{"formula": "monoclinic C14H10Cl2N2", "sg": "P2_1/c", "xc": "r²SCAN+rVV10", "effective mass of holes at 3° to the bc-plane normal [m_e]": 3.5, "hole mass along the b-axis [m_e]": 18, "hole effective mass m_h* at 3° from [001] [m_e]": 20}
{"formula": "C17H11Cl2N3Zn", "sg": "P-1", "xc": "r²SCAN+rVV10", "computed minimum direct band gap [eV]": 1.73}